Computed values

bare α-Al2O3(0001), band of the antisymmetric deformation of CH3 bonded to Si (mixed with the umbrella of CH3 bonded to N; antisymmetric deformation of CH3 bonded to N; 5 modes per cell) at the reacting site after the step SiMe2(NMe2)2 → SiMe2(NMe2)* + NMe2*, 1.4 nm² cell; rev-vdW-DF2 (remark: such values missed their lab check in r2SCAN+rVV10; other bonds also changed, which the equation doesn't show; the product may have lower forms); harmonic freq. (intensity-weighted avg.) 1407 1/cm
α-quartz SiO2 (P3221, #154), zirconium substituting for silicon paired with the copper interstitial (Zr_Si–Cu_i), +2 charge state, S = 1/2, symmetry close to C1; r2SCAN on HSE06 geometries; N↑ − N↓ summed over all Cu atoms 0.69 electrons; N↑ − N↓ summed over all O atoms 0.31 electrons; N↑ − N↓ summed over all Si atoms 0.00 electrons; N↑ − N↓ summed over all Zr atoms 0.00 electrons
amorphous phase of In-Ga-Zn-O with 10:1:1 cation stoichiometry, In atom (bonded to 6 O at 2.10 to 2.28 Å), sample 6, generated by quenching, no defect introduced; HSE06 on r2SCAN geometries (remark: such values missed their lab check, which had only other elements; a learned potential made the glass; the sign means little, as η is near 1); ¹¹⁵In nuclear quadrupole coupling constant (C_Q) -188 MHz
polar orthorhombic HfO2 (Pca21, #29), nitrogen substituting for oxygen (NO), 4-coordinate O site, mean O–Hf bond length 2.18 Å, spin-only moments 0 μB (charge +7) and 1 μB (charge +6); HSE06 (remark: it has rearranged away from the named sites; a lower electronic state was found; one charge is never the lowest (negative U); an unsure charge correction; one vibration describes it poorly; a lower structure may be missing; such values missed their lab check); SHR in charge state +7, from the geometry of charge state +6 49; effective phonon energy ħΩ in charge state +7, along the +7/+6 configuration coordinate 52 meV; SHR in charge state +6, from the geometry of charge state +7 150; effective phonon energy ħΩ in charge state +6, along the +7/+6 configuration coordinate 24 meV
tetragonal ordered Mg0.5Zn0.5Se (P-4m2, #115), vanadium substituting for zinc, ordered alloy; HSE06 (remark: this method missed its lab check on levels); zero-phonon line for hole capture in charge state 0 1.52 eV; Franck-Condon shift dFC for capture of a hole by a center of charge 0 0.46 eV; ⟨ħω⟩ (h⁺ capture, initial q = 0) 27 meV; lower bound on the Huang–Rhys factor S for hole capture in charge state 0 17.4; classical activation energy for non-radiative capture of a hole by the defect with charge 0 0.60 eV; peak emission energy Eem for hole capture at charge 0 (if radiative) 1.06 eV
bare Ru(0001), band of the rock of CH3 bonded to N (mixed with the antisymmetric N-C stretch of CH3 bonded to N; the 3rd highest in wavenumber of 4 such; one mode per cell) at the reacting site after the step Ta(NMe2)5 → Ta(NMe2)4* + NMe2*, 1.0 nm² cell; rev-vdW-DF2 (remark: not checked against measurements; the product may have lower forms); out-of-plane IR intensity per cell 0.1 km/mol
LiF(100) surface, reaction Li* + F* + CH3SH(g) → Li vacancy + Li(SCH3)(g) + HF(g) at a top Li atom (originally bonded to 5 F), simulation cell with a 1.18 nm² cross-section parallel to the surface; HSE06-D3(BJ)//r2SCAN+rVV10 (remark: r2SCAN+rVV10 missed its lab check on which materials etch); overall reaction energy per removed atom 4.95 eV
initially bare Mo(110), then modified (added Cl: 4.8 per nm²), recoil ejection of MoCl2 from the surface, kick along the outward normal to the group MoCl2 as a whole with ligands that it shared with its neighbours, which has 10 Mo-Mo and 4 Cl-Mo bonds to the surface and whose Mo lies 1.82 Å below the highest atom, 0.84 nm² cell at 0 K, one trajectory after a recoil of 9.885 eV; r2SCAN molecular dynamics; mag. moment on the MoCl2 (atomic spheres, 197.96 fs) 3.28 μ_B; mag. moment on the MoCl2 (atomic spheres, 264.94 fs) 3.27 μ_B
(0001)-oriented β-Si3N4 with 6.0 NH2 and 6.0 NH surface species per nm², band of the antisymmetric N-H stretch of weakly hydrogen-bonded NH2 bonded to Si (the lower in wavenumber of 2 such; 2 modes per cell) at the reacting site after the step N-H* + HfI4 → N-HfI3* + HI, cell covering 1.5 square nanometres; PBEsol (remark: not checked against measurements; the product may have lower forms; rough, from few k-points); in-plane IR intensity per cell (x + y) 160 km/mol
GaN, lithium substituting for gallium paired with scandium substituting for gallium (LiGa–ScGa), charge -2, Cs symmetry, local vibrational mode: the 7th highest of 9, in a phonon gap; r²SCAN; proportion of the vibrational mode's kinetic energy localised on the lithium of the defect 0.26; fractional contribution to the mode's kinetic energy from the larger contributor of 2 nitrogen atoms 2.01 Å from the defect's lithium 0.17; squared amplitude of the normalised mass-weighted eigenvector on one N atom at a distance of 2.03 Å from the defect Li 0.10; kinetic energy fraction of the mode localized on a Sc atom near the defect 0.08; fraction of the mode's kinetic energy on an N atom 2.01 Å from the defect's Li (smaller fraction of 2 such atoms) 0.07; squared amplitude of the normalised mass-weighted eigenvector on one N atom at a distance of 2.05 Å from the defect Li 0.02
a free-standing (011) film of 8 cation layers cut from polar orthorhombic (Pca21) Hf0.5Zr0.5O2, polar axis c, Hf and Zr in alternate planes, with 3 HCl taken up on each face per 37 Å² cell; LDA on r2SCAN+rVV10 geometries (remark: not checked against measurements; includes the effect of the field from its faces' net charge; it may have no barrier to the lower form; only metastable); surface excess energy per unit area relative to the parent crystal and gaseous HCl at 0 K, averaged over both sides -0.365 J m-2; ΔE vs. bulk m-phase (P21/c) and free HCl at 0 K -63.4 meV per cation
amorphous Ga-Zn-O with Ga:Zn = 2:1, Ga atom (neighbours O at 1.83, 1.83 and 1.86 Å; H at 1.63 Å; nearest metal Zn at 3.07 Å; 1.63 Å from the defect) at interstitial H (charge -1; as H on metal; nearest metals Ga at 1.6 Å, Zn at 1.8 Å, Ga at 3.0 Å, Ga at 3.1 Å and Ga at 3.2 Å); r2SCAN ΔSCF (remark: not checked against measurements; a learned potential made the glass; usually not the lowest form at this charge; includes a lasting rearrangement of the glass; without the cell's charged background, about 0.2 eV higher per unit of positive charge); Ga 2p core-level binding energy shift relative to the Ga average in the defect-free film 0.05 eV